Simulation summary

When a Hf-for-Ca substitution in CaO₅V₂ in P2₁/m, no. 11 (substituted fraction x = 1/4) is calculated with r²SCAN, the net spin moment of the cell is 0.000 μB and the largest spin moment on one atom is 1.158 μB.

When a P-for-S substitution (site 3 of 5) in PtS₁₀Sn₄ in P3̄m1, no. 164 (substituted fraction x = 1/30) is calculated with r²SCAN+D3(BJ), the net spin moment of the cell is 1 μB and the largest spin moment on one atom is 0.447 μB.

When a neutral U antisite on the Na site in β2-F₆Na₂U (supercell of 27 atoms) is calculated with PBEsol+SOC (remark: doubtful: the moment doesn't fit the electron count, so bands are partly filled on this k-mesh), the net spin moment of the cell is 9.458 μB, the largest spin moment on one atom is 2.306 μB and the largest orbital moment on one atom, in size is 3.960 μB.

When a Co-for-Sn substitution in rutile O₂Sn (substituted fraction x = 1/8) is calculated with TM, the net spin moment of the cell is 1 μB and the largest spin moment on one atom is 0.826 μB.